DFT results

[transition-state theory on optB88-vdW//r2SCAN+rVV10] clean (0001) surface of ruthenium, tetrakis(ethylmethylamido)hafnium adsorbed on a full inhibitor layer of acetic acid (bound by AcOH → C2H3O2* + ½ H2; 7.6 per nm²), 1.57 nm² periodic slab model (remark: not checked against measurements; the inhibitors move aside, over an unknown barrier; with estimated vibrations): log10 of the first-order rate constant for molecular desorption in s⁻¹ at 150 °C = 10.8, log10 of the first-order rate constant for molecular desorption in s⁻¹ at 250 °C = 12.7
[HSE06 on r2SCAN geometries] non-crystalline In2O3, In atom (neighbours O at 2.13, 2.24, 2.24, 2.24 and 2.36 Å; H at 1.78 Å; nearest metal In at 3.16 Å; 1.78 Å from the defect) at an O vacancy holding two H (charge 0; as two H on metals; the missing O was bonded to 4 In; nearest metals In at 1.8 Å, In at 2.4 Å, In at 2.5 Å, In at 3.1 Å and In at 3.7 Å) (remark: such values missed their lab check, which had only other elements; a learned potential made the glass): quadrupole coupling constant C_Q of ¹¹⁵In = -281 MHz, quadrupole asymmetry parameter η = 0.50
[PBEsol ΔSCF on r2SCAN+rVV10 geometries] α-cristobalite SiO2(101) with 4.9 single silanols per nm², C atom (in C2H5S; bonded to 3 H and C) of the adsorbed product of the step OH* + EtSH → SEt* + H2O, coverage 0.61 per nm² (remark: not checked against measurements; the product may have lower forms): C 1s binding energy shift relative to C bonded to 3 H and C in gas-phase ethanethiol = -0.54 eV
[r2SCAN ΔSCF on r2SCAN+rVV10 geometries] gaseous (tert-butylimido)tris(dimethylamido)tantalum (Ta(NtBu)(NMe2)3), N atom (bonded to 2 C and Ta; one of 3 alike), isolated molecular species (remark: its lab check passed, but lacked some of these elements): vacuum-referenced N 1s core-level binding energy calibrated against one experimental peak = 403.18 eV, N 1s core-level shift with respect to N bound to 3 H atoms in gaseous NH3 = -2.34 eV, initial-state part of BE(N 1s) − BE(1s of N bonded to 3 H in NH3 gas) = -0.01 eV, N 1s final-state shift (screening part only) vs. N bonded to 3 H in NH3(g) = -2.33 eV
[ωB97M-V//ωB97X-D3(BJ)] gas-phase dissociation TaCl4(StBu)⁻ → TaCl4⁻ + StBu (remark: not checked against measurements; a ground state's spin is unsure): dissociation energy at 0 K = 3.35 eV
[r2SCAN-D4//ωB97X-D3(BJ)] gas-phase dissociative ionization e⁻ + PH2(OEt) → PH2 + OEt⁺ (rearranged) + 2 e⁻ (remark: not checked against measurements): thermochemical onset at 0 K = 9.49 eV
[HSE06 on r2SCAN geometries] a-InGaZnO4 cooled at a rate of 270 × 10¹² K/s, Zn atom (with a share of the trapped electrons; neighbours O at 1.93, 1.95 and 2.01 Å; nearest metal Zn at 2.62 Å; 4.1 Å from the defect) at interstitial H (charge -1; as a hydroxyl; nearest metals Zn at 2.5 Å, Ga at 2.6 Å, Zn at 2.6 Å, Ga at 2.8 Å and In at 2.8 Å) (remark: such values missed their lab check; a learned potential made the glass; it may ionize in a larger cell; metals trap two of the electrons, and in HSE06 such forms are almost never as stable as charge +1): zinc-67 quadrupolar coupling C_Q = 20.4 MHz, quadrupole asymmetry parameter η = 0.26
[scalar-relativistic CCSD(T)] an isolated pair of neutral N and Zn atoms, lowest electronic state found, relative to the separate atoms (remark: not checked against measurements): E_int at R = 0.9 Å = 48.32 eV, E_int at R = 1 Å = 30.20 eV, E_int at R = 1.1 Å = 18.71 eV, E_int at R = 1.2 Å = 11.18 eV, E_int at R = 1.3 Å = 6.494 eV, E_int at R = 1.4 Å = 3.647 eV
[RPBE] hcp Ru(0001) / 7 atomic planes of N-terminated rock-salt TiN(111) / CsCl-type RuAl(110) junction, stack listed bottom to top, 12:10:6 surface unit cells, maximum strain 3.8%, twist between close-packed rows of successive crystals 27° then 21° (remark: the same calculation in r2SCAN missed its lab check; an idealized interface): work of adhesion per unit area between the lower ruthenium crystal and TiN = 1.93 J m⁻², interfacial work of adhesion, TiN to upper RuAl = 2.00 J m⁻²
[r2SCAN+rVV10] surface-hydroxylated m-HfO2(-111) (2.3 OH_t and 2.3 OH_br per nm²), surface O atom (bonded to 3 Hf, and to Hf of the adsorbate; 1.3 Å below the adsorbate-free surface's top heavy atom) beside the adsorbed product of the step O-Hf(NEtMe)3* → O-HfH(NEtMe)2* + MeN=CHMe (earlier: Hf(NEtMe)4 binds at O-H and loses NEtMe as HNEtMe), coverage 0.76 × 10¹⁴ cm⁻² (remark: the product may have lower forms): O-Hf bond length (min) = 2.19 angstrom, max. O-Hf bond distance = 2.30 angstrom, oxygen–hafnium bond distance to the adsorbate = 2.14 angstrom
[ωB97M-V//ωB97X-D3(BJ)] the gas-phase dissociative ionization e⁻ + ZnHPh → ZnPh + H⁺ + 2 e⁻ (remark: not checked against measurements): thermochemical onset at 0 K = 16.85 eV
[PBEsol ΔSCF on r2SCAN geometries] 4H-carborundum, carbon–hydrogen complex (C_Si–H_i), 4H polytype, charge -1, on the Si site with 4 C at 1.88 to 1.89 Å, atom: C with 1 H at 1.11 Å and 3 C at 1.62 to 1.63 Å, part of the defect (remark: such values missed their lab check; it made C-H's shift too negative): ΔEB(C 1s) relative to the perfect-crystal C site average = 1.08 eV